Calculated properties

crystal; space group; case; functional; remark; result
ordered Ga0.5Al0.5Sb; P-4m2; Ir at the Al position, ordered alloy; hybrid DFT (HSE06); a lower state may be missing; "zero phonon line (hole capture at charge -1) 0.73 eV; relaxation energy (hole capture at charge -1) 0.12 eV; mean phonon energy (hole capture at charge -1) 17 meV; lower bound on the Huang Rhys factor (hole capture at charge -1) 7.3; classical barrier to nonradiative capture (hole capture at charge -1) 0.73 eV; emission peak if radiative (hole capture at charge -1) 0.60 eV"
third transition state in the aqueous cleavage of the Ge-N bond of GeF3-NHGe(OH)3 (a cluster model of the oxidised surface of a nitride of Ge) by HF; -; "3 further explicit waters, etchant at 1 mol/L, associative path; at this point: 2 H transfers"; ωB97M-V/SMD//B3LYP-D4; -; "Ge-N Wiberg bond order (bond to the leaving group) 0.61; intrinsic atomic orbital charge on the central Ge 1.88 e; intrinsic atomic orbital charge on the leaving N -0.91 e"
hydroxylated wurtzite ZnO(0001), with 5.6 bridging OH per nm²; -; "surface Zn atom (bonded to 3 O, and to Cl of the adsorbate; 1.3 Å below the adsorbate-free surface's top heavy atom) beside reacted SiH2Cl2 (split into ClH2Si (on O) and Cl (on Zn)), coverage 0.92 per nm²"; r2SCAN ΔSCF on r2SCAN+rVV10 geometries; "its lab check passed, but had no case like this; the slab has an unscreened polarization field; the slab's own field lowers the top's lines by roughly 0.2 eV against the substrate's; other products may be lower"; "core-level Zn 2p3/2 binding-energy shift (relative to the substrate's own line) 0.33 eV; initial-state part of the Zn 2p3/2 shift (relative to the substrate's own line) 0.24 eV"
gaseous ZnH(NMe2); -; name: (dimethylamido)hydridozinc; binary-encounter-Bethe (BEB) theory on Hartree-Fock orbitals with an ωB97M-V threshold; this method missed its lab check; peak total electron-impact ionization cross section 11.2 Å²
Mo substituting for W in an isolated 2H-WSe2 monolayer biaxially compressed by 2%; -; -; r2SCAN+rVV10; not checked against measurements; formation energy when neutral (from bcc Mo and bcc W) -0.43 eV
a-HfO2-coated a-InGa3Zn2O8; -; "Zn atom (bonded to 4 O at 1.94 to 2.09 Å; 4.7 Å from the defect's centre; 0.5 Å into the amorphous InGa3Zn2O8 from the interface) at an O vacancy with added H (charge +3; 4.2 Å into the amorphous InGa3Zn2O8 from the interface) in a stack"; PBEsol ΔSCF on HSE06 geometries; "atoms' shifts narrowly missed their lab check; one small model of the interface; includes a wider rearrangement of the stack; atoms move off their sites; the passivant doesn't stay bonded at the defect"; "core-level Zn 2p binding-energy shift (relative to the same atom without the defect) 0.24 eV; initial-state part of the Zn 2p shift (relative to the same atom without the defect) 0.13 eV; final-state (screening) part of the Zn 2p shift (relative to the same atom without the defect) 0.11 eV"
amorphous In-Ga-Zn-O (In:Ga:Zn = 3:2:1); -; "Ga atom (bonded to 5 O; 3.46 Å from the defect) at interstitial H (charge +1; as a hydroxyl; nearest metals In at 2.6 Å, In at 2.7 Å, In at 2.7 Å, Ga at 2.8 Å and In at 3.0 Å)"; LAK on r2SCAN geometries; "such values missed their lab check; a learned potential made the glass"; quadrupole coupling C_Q of ⁷¹Ga 19.3 MHz
the reaction MoH2Cp2* → MoH2(cyclo[CCHCHCHCH])(Cp)* + H* on Mo/Si-terminated tetragonal MoSi2(110); -; -; harmonic transition-state theory on RPBE//rev-vdW-DF2; -; "log10 of the forward rate constant in s⁻¹ (200 °C) 7.7; log10 of the forward rate constant in s⁻¹ (300 °C) 8.6; log10 of the forward rate constant in s⁻¹ (400 °C) 9.2; log10 of the reaction probability per collision from the gas (300 °C) -1.7"
a single Ti adatom on bare α-Al2O3(0001); -; -; rev-vdW-DF2; the same calculation in r2SCAN+rVV10 missed its lab check on barriers; hopping diffusion barrier in the easiest direction 0.974 eV
thermal ALD of Ni on Ni(111) from Ni(tmeda)Cl2, then chd; -; doses: 10 Pa for 2 s then 100 Pa for 10 s, with 5 s purges, chd: 1,3-cyclohexadiene, tmeda: tetramethylethylenediamine; a mean-field microkinetic model on rev-vdW-DF2 (worse than guessing on published processes); "this model missed its lab check; the model has no sink for the precursor's carbon, so any that stays limits growth; no growth of Ni; that may be false, as this functional puts deposition too far uphill"; net Ni growth per cycle (100 °C) 0.00 atoms/nm²
alpha-quartz silicon dioxide; P3_221; Mg–Mg defect pair (Mg_Si–Mg_Si), charge -1, spin 1/2, about C1 symmetry, nucleus: Si with 4 O at 1.60 to 1.70 Å, 2.63 Å from the atom with the most spin; hybrid DFT (HSE06); -; "net spin on the atom (in its Voronoi cell) 0.003 electrons; net s spin on the atom (in its PAW sphere) -0.001 electrons; net p spin on the atom (in its PAW sphere) -0.002 electrons; net d spin on the atom (in its PAW sphere) 0.002 electrons"
a free-standing (101) film of 6 cation layers cut from tetragonal (P42/nmc) ZrO2; -; indexed on a 3.6 × 3.6 × 5.2 Å cell, with 2 H2O taken up on each face, doped with 1 Ge for Zr per 45 Å² cell, dopants in the second cation layer; one-shot HSE06 on r2SCAN+rVV10 orbitals and geometries; not checked against measurements; solution energy (taking up rutile GeO2 and giving off monoclinic ZrO2) -0.029 eV per Ge
Ru(0001) with a (2×2) O adlayer at quarter-monolayer coverage in hcp hollows; -; "band of the antisymmetric C-H stretch of CH3 bonded to N (the lower in wavenumber of 2 such; 4 modes per cell) at the reacting site after the step Ti(NMe2)4 → Ti(NMe2)3* + NMe2*, 1.0 nm² surface cell"; DFT (PBEsol); the product may have lower forms; mean length of the stretching bonds 1.113 Å
3C-carborundum; F-43m; Si self-interstitial, 3C polytype, charge +3, spin 1/2, about C3v symmetry, nucleus: C with 5 Si at 1.82 to 2.02 Å, 1.82 Å from the atom with the most spin; DD-PBE0 on HSE06 geometries; the cell is far too small for this state; "isotropic ¹³C hyperfine coupling a 62.4 MHz; axial ¹³C hyperfine coupling b (A∥ = a + 2b) 0.13 MHz; net spin on the atom (in its Voronoi cell) 0.009 electrons"
zircon-type hafnium orthosilicate; -; N–Y defect pair (N_O–Y_Hf), charge 0, spin 1, about Cs symmetry, nucleus: O with 1 Si at 1.58 Å, 1 Hf at 2.13 Å and 1 Y at 2.38 Å, 2.61 Å from the atom with the most spin; hybrid DFT (HSE06); -; "principal ¹⁷O hyperfine value (smallest in size) 1.15 MHz; principal ¹⁷O hyperfine value (middle in size) -1.52 MHz; principal ¹⁷O hyperfine value (largest in size) -8.32 MHz; core-polarization part of the isotropic ¹⁷O hyperfine coupling 3.04 MHz"
elemental silicon; Fd-3m; Be on an interstitial site at the Frank sessile partial dislocation of interstitial type, Burgers vector 1/3⟨111⟩, line along ⟨110⟩, fault plane (111), core structure: 5/7 ring, with every atom fourfold, one defect per 15.4 Å of line; DFT (r2SCAN); not checked against measurements; "transition level above the bulk valence band (+2/+1, in the bulk) 0.14 eV; transition level above the bulk valence band (+1/0, in the bulk) 0.55 eV"
hydroxylated m-HfO2(-111) with 2.3 terminal and 2.3 bridging OH groups per nm²; -; "band of the Hf-O stretch of OH bonded to Hf (mixed with the torsion of OH bonded to Hf; one mode per cell) at the reacting site before the step O-H* + AlEt3 → O-AlEt2* + C2H6, 1.3 nm² surface cell"; rev-vdW-DF2; -; mean length of the stretching bonds 2.050 Å
SiH4 on F/Mo(321) at an F precoverage of 10.8 atoms/nm²; -; supercell area of 1.11 nm²; RPBE//rev-vdW-DF2; "a rough estimate, and no saddle; the path's top lies elsewhere"; energy to press the molecule through the layer, relative to the gas 1.33 eV
a-InGaO (In:Ga = 1:2); -; O atom (neighbours Ga at 1.79 Å (which has 4 O), Ga at 1.83 Å (4 O), In at 2.08 Å (5 O)), defect-free quenched configuration #7, spectral broadening 1 eV, measured ZnO peak used as the energy calibration standard; r2SCAN with half a core hole; "such values missed their lab check; a learned potential made the glass"; "onset of the O K-edge absorption (where the cross-section reaches 0.25 Mb) 532.98 eV; centroid of the O K-edge absorption (over 528 to 548 eV) 539.51 eV; peak energy of the O K-edge absorption (1st of 4 peaks) 535.4 eV; peak energy of the O K-edge absorption (2nd of 4 peaks) 536.8 eV; peak energy of the O K-edge absorption (3rd of 4 peaks) 538.5 eV; peak energy of the O K-edge absorption (4th of 4 peaks) 544.9 eV"
tetragonal strontium titanium oxide; -; Cd at the Ti position, net magnetization 1 μB (q = -1), 0 μB (q = -2); DD-r2SCAN; "one charge is never the lowest (negative U); depends on the cell's size; may include a distortion of the host itself; such values missed their lab check"; "vertical emission energy if radiative (electron capture at charge -1) 1.55 eV; vertical photoionization energy (hole release from charge -1) 2.20 eV"
two-step (AB) thermal ALD of Co on single-crystal Co(0001), A = Co2(CO)8, B = O3; -; doses: 10 Pa for 2 s then 100 Pa for 10 s, with 5 s purges; a mean-field microkinetic model on rev-vdW-DF2 (worse than guessing on published processes); "this model missed its lab check; the growth of metal is probably false, as such processes give oxides; may miss an oxide, with no Hubbard U; the model has no sink for the precursor's carbon, so any that stays limits growth; unlimited, CVD-like growth from an endless supply of gas"; "net Co growth per cycle (100 °C) 34 atoms/nm²; net Co growth per cycle (200 °C) 19000 atoms/nm²"
amorphous Ga-Zn oxide (Ga:Zn = 5:1); -; "H atom (neighbours Ga at 1.62 Å (which has 3 O), Ga at 2.13 Å (4 O); nearest O at 2.66 and 2.74 Å) at an O vacancy holding two H (charge 0; as two H on metals; the missing O was bonded to 3 Ga; nearest metals Ga at 1.8 Å, Ga at 2.1 Å, Ga at 2.2 Å, Ga at 3.1 Å and Zn at 3.4 Å)"; DFT (r2SCAN); "such values missed their lab check, which had only other elements; a learned potential made the glass"; "quadrupole coupling C_Q of ²H 0.071 MHz; field-gradient asymmetry η 0.16"
ruthenium monoaluminide; Pm-3m; freestanding [110]-oriented nanowire, 1.83 nm in diameter,, 84 atoms per unit cell, composition Al42Ru42, T = 300 K, transport along the wire axis, projected onto atomic spheres; DFT (r2SCAN); "magnetic here, unlike the bulk, perhaps spuriously; functionals differ widely on its moments; the k-mesh may miscount a channel"; share of the ballistic conductance (on the undercoordinated atoms) 46.0 %
gas-phase reaction CH2CHNCCH2 → CH2CNH + C2H2; -; -; RPBE//PBE0-D3(BJ); the same calculation in ωB97M-V missed its lab check on main-group barriers; activation enthalpy at 298 K (one step) 313.9 kJ/mol